First-principles data

interstitial Mg atom in Si-rich hydrogenated amorphous silicon nitride (a-SiN:H) containing 13 at.% H, E_F = E_g/2 above the VBM; HSE06 on r2SCAN geometries (remark: not checked against measurements; the glass is a bond-switching model; no lower charge was tried); most stable charge state: 0.00 e
silyl-transfer reaction Co(CH2CHCH2)(CO)3 + Si2H6 → Co(SiH3)(CO)3 + SiH3CH2CHCH2 in the gas phase; PW6B95-D3(BJ)//ωB97X-D3(BJ) (remark: not checked against measurements; part of the path wasn't followed, so the barrier may be higher); activation enthalpy at 298 K (from separated reactants, singlet path): 80.2 kJ/mol
amorphous In-Zn mixed oxide with a molar In-to-Zn ratio of 1:3, O atom (bonded to 2 In and 2 Zn; 3.49 Å from the defect) at interstitial H (charge -1; as a hydroxyl; nearest metals Zn at 2.2 Å, Zn at 2.3 Å, In at 2.5 Å, In at 2.6 Å and In at 2.6 Å); LAK on r2SCAN geometries (remark: such values missed their lab check; a learned potential made the glass; it may ionize in a larger cell; metals trap two of the electrons, and in HSE06 such forms are almost never as stable as charge +1; includes a lasting rearrangement of the glass); quadrupole coupling C_Q of ¹⁷O: 2.68 MHz
gas-phase dissociation HfCpCl3 → HfCl3 + Cp; B2GP-PLYP-D3(BJ)//ωB97X-D3(BJ) (remark: not checked against measurements); bond dissociation energy at 0 K: 4.69 eV
model Ru native oxide: disordered RuO2 overlayer on Ru(0001), 3.8 OH per nm², reaction O-H* + RuO4 → O-RuO3(OH)*, 1.57 nm² supercell; r2SCAN+rVV10 (remark: this method missed its lab check on barriers; one patch of a glass that a learned potential made); transition-state energy (relative to the separated reactants): -1.80 eV
gas-phase dissociative electron attachment e⁻ + c-C4F7 → c-C4F6 + F⁻, parent molecule: heptafluorocyclobutyl radical; PBE0-D3(BJ)//ωB97X-D3(BJ) (remark: not checked against measurements); thermochemical threshold energy at 0 K: -0.89 eV
a-InGaZnO (In:Ga:Zn = 5:1:6), O atom (bonded to 2 In and 2 Zn; 3.73 Å from the defect) at an O vacancy (charge +2; the missing O was bonded to 1 In and 3 Zn; nearest metals Zn at 1.8 Å, Zn at 2.4 Å, Zn at 2.5 Å, Zn at 2.9 Å and In at 3.2 Å); LAK on r2SCAN geometries (remark: such values missed their lab check; a learned potential made the glass); quadrupole coupling C_Q of ¹⁷O: -2.25 MHz
Pt [Fm-3m, cubic], freestanding 4.98 nm (111) film, d = 22 ML, current parallel to [10-1], T = 300 K; RPBE on rescaled PBEsol geometries (remark: not checked against measurements); ballistic conductance per width (Fermi level shifted by -0.2 eV): 118 G₀/nm; ballistic conductance per width (Fermi level shifted by -0.1 eV): 122 G₀/nm; ballistic conductance per width (Fermi level shifted by +0.1 eV): 96.0 G₀/nm; ballistic conductance per width (Fermi level shifted by +0.2 eV): 80.0 G₀/nm